Calculated properties

Calculations on Ac3CoO6 in Cmc21 with r2SCAN yield a ρ_calc of 7.98 g/cm3, a formation energy ΔEcp relative to the most competing phases of 25 meV atom⁻¹ and an E_coh of 6.28 eV per atom.
Calculations on RuGaO₄ in P2/c with r2SCAN yield a ρ_calc of 6.39 g/cm3, a formation energy ΔEcp relative to the most competing phases of 20 meV atom⁻¹ and an E_coh of 4.87 eV per atom.
With r2SCAN+rVV10, we obtain for ordered Mg₀.₅Zn₀.₅S in P4̄m2 a ρ_calc of 3.06 g/cm3, a formation energy ΔEcp relative to the most competing phases of 46 meV atom⁻¹ and an E_coh of 3.70 eV per atom.
With r2SCAN, we obtain for rock-salt HfN in Fm-3m a ρ_calc of 13.80 g/cm3, an E_coh of 7.45 eV per atom and a total DOS at the Fermi energy of 0.298 per eV per atom. Measurements on it find a density of 13840 kg/m³ and a cohesive energy of 371 kcal/mol.
Calculations on C₆O₃N₆ in P6₃/m with r2SCAN+D4 yield a ρ_calc of 1.61 g/cm3 and a formation energy ΔEcp relative to the most competing phases of 246 meV atom⁻¹.
With r2SCAN, we obtain for MnCu₄Se₄ in C2/m a ρ_calc of 6.32 g/cm3, a formation energy ΔEcp relative to the most competing phases of 116 meV atom⁻¹, an E_coh of 3.46 eV per atom and a total DOS at the Fermi energy of 0.29 per eV per atom.
With r2SCAN+U, we obtain for antipovite (Cu₅O₁₀P₂) a ρ_calc of 4.63 g/cm3 and a formation energy ΔEcp relative to the most competing phases of 4 meV atom⁻¹.
Calculations on Tc₂WHf in Fm3̄m with r2SCAN yield a ρ_calc of 14.51 g/cm3, a formation energy ΔEcp relative to the most competing phases of -48 meV atom⁻¹, an E_coh of 7.09 eV per atom and a total DOS at the Fermi energy of 0.26 per eV per atom.
Calculations on Ag2MgSiSe3S in Cm with r2SCAN yield a ρ_calc of 4.60 g/cm3, a formation energy ΔEcp relative to the most competing phases of 54 meV atom⁻¹ and an E_coh of 3.47 eV per atom.
Calculations on Bi₄Hg₃Sb₂ in C2/m with r2SCAN+rVV10 yield a ρ_calc of 10.11 g/cm3, a formation energy ΔEcp relative to the most competing phases of 64 meV atom⁻¹, an E_coh of 1.94 eV per atom and a total DOS at the Fermi energy of 0.33 per eV per atom.
Calculations on WCrTe₄ in P6̄m2 with r2SCAN+rVV10 yield a ρ_calc of 7.81 g/cm3, a formation energy ΔEcp relative to the most competing phases of 102 meV atom⁻¹, an E_coh of 3.84 eV per atom and a total DOS at the Fermi energy of 0.16 per eV per atom.
Calculations on defect chalcopyrite Ga₂ZnSe₄ in I4̄ with r2SCAN yield a ρ_calc of 5.10 g/cm3, a formation energy ΔEcp relative to the most competing phases of -26 meV atom⁻¹ and an E_coh of 3.24 eV per atom. In the lab, it shows a density of 5.21 g/cm³ (defect chalcopyrite, structure type marked uncertain).